rev-vdW-DF2 gives the band of the Ge-B stretch of BH2 bonded to two Ge (the higher in wavenumber of 2 such; one mode per cell) at the reacting site after the step BH3(g) → BH2* + H* (at the two atoms of one dimer (bare Ge and bare Ge)) on bare Si(001) slab with the (2×1) reconstruction (2.4 nm² supercell) (remark: not checked against measurements; the product may have lower forms) an IIR per cell (E ⊥ surface) of 0.1 km/mol.
r2SCAN+rVV10 predicts that the band of the Si-O stretch of OH bonded to Si (mixed with the motion of the slab's own bonds; the higher in wavenumber of 2 such; one mode per cell) at the reacting site after the step O-HfCl3* + iPrOH → O-HfCl2(OiPr)* + HCl (earlier: HfCl4 binds at O-H and loses Cl as HCl) on hydroxylated (101) face of α-cristobalite SiO2 with 4.9 OH nm⁻² present as single silanols (1.6 nm² supercell) (remark: not checked against measurements; the product may have lower forms) has an IIR per cell (E ⊥ surface) of 7.4 km/mol.
rev-vdW-DF2 gives the band of the rock of NH2 bonded to Si (3 modes per cell) at the reacting site before the step N-H* + Mo(NtBu)2(NMe2)2 → N-Mo(NtBu)2(NMe2)* + HNMe2 on (0001) face of beta-Si3N4 carrying 6.0 NH2 sites and 6.0 NH sites per nm² (1.5 nm² supercell) (remark: not checked against measurements) an IIR per cell (E ⊥ surface) of 3.6 km/mol.
DFT-PBEsol predicts that the band of the symmetric Al-O stretch of OH bonded to two Al (one mode per cell) at the reacting site after the step O-H* + (O)2HfCl2* → (O)3HfCl* + HCl (earlier: HfCl4 binds at O-H and loses Cl as HCl, then the grafted group loses Cl as HCl to another O-H) on hydroxyl-terminated α-Al2O3(0001) (15.3 μ-OH/nm²) (1.4 nm² supercell) (remark: not checked against measurements; the product may have lower forms; less sure, as it couples to atoms that were held; rough, from few k-points) has an absolute IR intensity A per cell (E ∥ surface, both directions summed) of 4.6 km/mol.
HSE06-D3(BJ) predicts that the band of the antisymmetric N-C stretch of CH3 bonded to N (mixed with the rock of CH3 bonded to N; the 2nd highest in wavenumber of 3 such; one mode per cell) at the reacting site after the step Hf(NMe2)4 → Hf(NMe2)3* + NMe2* on AlN(10-10), clean surface (0.9 nm² supercell) (remark: not checked against measurements; this method's intensities are noisy here, and weak ones by twofold or more; the product may have lower forms) has an IIR per cell (E ⊥ surface) of 0.0 km/mol.
DFT-PBEsol gives the band of the antisymmetric N-C stretch of CH3 bonded to N (mixed with the rock of CH3 bonded to N; the lower in wavenumber of 2 such; one mode per cell) at the reacting site before the step SiMe3* → SiMe2* + Me* (earlier: SiMe3(NMe2) dissociates at its bond to NMe2) on pristine Al(111) slab (1.1 nm² supercell) (remark: not checked against measurements) an IIR per cell (E ⊥ surface) of 0.0 km/mol.
rev-vdW-DF2 gives the band of the Si-C stretch of CH2 bonded to C and Si (one mode per cell) at the reacting site after the step O-H* + Si(nPr)Cl3 → O-Si(nPr)Cl2* + HCl on hydroxylated monoclinic HfO2(-111) slab carrying 2.3 bridging and 2.3 terminal OH groups per square nanometer (1.3 nm² supercell) (remark: not checked against measurements; the product may have lower forms) an IIR per cell (E ⊥ surface) of 8.8 km/mol.
rev-vdW-DF2 gives the band of the symmetric Hf-Cl stretch of Cl bonded to Hf and In (mixed with the Hf-P stretch of P bonded to Hf and three In; one mode per cell) at the reacting site after the step HfCl4 → HfCl3* + Cl* on bare InP(110) (1.5 nm² cell) (remark: not checked against measurements; the product may have lower forms) an IIR per cell (E ⊥ surface) of 7.7 km/mol.
r2SCAN+rVV10 predicts that the band of the antisymmetric Ru-O stretch of O bonded to In and three Ru (2 modes per cell) at the reacting site after the step InMe3 → InMe2* + Me* on p(2×2)-O on Ru(0001) at a quarter monolayer in hcp hollows (1.0 nm² supercell) (remark: not checked against measurements; the product may have lower forms) has an IIR per cell (E ⊥ surface) of 0.2 km/mol.
DFT-PBEsol gives the band of the rock of CH2 bonded to C and N (mixed with the rock of CH3 bonded to C; the lower in wavenumber of 2 such; 2 modes per cell) at the reacting site after the step Ge-H* + Hf(NEtMe)4 → Ge-Hf(NEtMe)3* + HNEtMe on Ge(100)-(2×1), with one H on each dimer atom (1.3 nm² cell) (remark: not checked against measurements; the product may have lower forms) an IIR per cell (E ⊥ surface) of 0.7 km/mol.
rev-vdW-DF2 gives the band of the N-H stretch of hydrogen-bonded NH bonded to C and Si (one mode per cell) at the reacting site before the step O-SiH2(NHtBu)* + H2O → O-SiH2(OH)* + tBuNH2 (earlier: SiH2(NHtBu)2 binds at O-H and loses NHtBu as tBuNH2) on amorphous InGaZnO4 surface with 6.9 OH groups per nm² (1.2 nm² supercell) (remark: not checked against measurements; one small patch, and a learned potential made the glass) an IIR per cell (E ⊥ surface) of 60 km/mol.
rev-vdW-DF2 gives the band of the bend of CH bonded to two C and Ru (the 5th highest in wavenumber of 6 such; 2 modes per cell) at the reacting site after the step RuCp2 → Ru(C5H5)* + C5H5* on pristine W(110) slab (1.1 nm² supercell) (remark: not checked against measurements; the product may have lower forms) an IIR per cell (E ⊥ surface) of 0.0 km/mol.
r2SCAN+rVV10 predicts that the band of the C-H stretch of CH3 bonded to N (the lower in wavenumber of 2 such; one mode per cell) at the reacting site after the step SiMe3(NMe2) → SiMe3* + NMe2* on O/Mo(110) (2×1), 0.5 ML in threefold hollow sites (1.1 nm² supercell) (remark: not checked against measurements; the product may have lower forms) has an IIR per cell (E ⊥ surface) of 4.5 km/mol.
r2SCAN+rVV10 predicts that the band of the antisymmetric deformation of CH3 bonded to O (2 modes per cell) at the reacting site before the step OMe* → O* + CH3* (earlier: OMe is adsorbed alone) on pristine Rh(111) slab (1.0 nm² supercell) (remark: not checked against measurements) has an IIR per cell (E ⊥ surface) of 0.0 km/mol.
r2SCAN+rVV10 predicts that the band of the symmetric Co-Mo stretch of Mo bonded to Cl, four Co and two O (mixed with the motion of the slab's own bonds; one mode per cell) at the reacting site after the step MoO2Cl2 → MoO2Cl* + Cl* on pristine Co(0001) slab (0.8 nm² supercell) (remark: not checked against measurements; the product may have lower forms; less sure, as it couples to atoms that were held) has an IIR per cell (E ⊥ surface) of 0.5 km/mol.
DFT-PBEsol predicts that the band of the bend of NH bonded to C and two Cu (the highest in wavenumber of 4 such; one mode per cell) at the reacting site after the step aniline → NHPh* + H* (aniline dissociates at a bond to H) on pristine Cu(111) slab (0.9 nm² supercell) (remark: not checked against measurements; the product may have lower forms) has an IIR per cell (E ⊥ surface) of 6.3 km/mol.